First-principles data

Q: What does EAM (force field) give for ZrAg$_{5}$ [P4/mmm]?
A: The frequency of the lowest Γ-point optical mode (negative values denote imaginary frequencies) is 59.88 1/cm.

Task: estimate the PET-OMat-S (machine-learned potential) result for Ti$_{3}$AsSe$_{3}$ [P6$_{3}$/m].
Answer: frequency of the lowest Γ-point optical mode (negative values denote imaginary frequencies) 81.63 1/cm